Simulation summary

Within hybrid DFT (HSE06), trigonal CoNi3Sn2 (P-3m1, No. 164) (-3.6% biaxial strain in the (0001) plane) is found to have a calculated E_gap of 0.00 eV.

Within DD-r2SCANH, tetragonal Tl2MgCl2I2 (I4/mmm, No. 139) (at 1.5 GPa) is found to have a calculated E_gap of 4.51 eV.

Within hybrid DFT (HSE06), rhombohedral NbWCo9Cu (R3m, No. 160) (remark: doubtful: the cell isn't fully relaxed) is found to have a calculated E_gap of 0.00 eV.

trigonal CoP2O6 (P-31m, No. 162) (on the lattice of CoAs2O6) was studied in DFT-PBEsol, where its calculated E_gap equals 0.32 eV.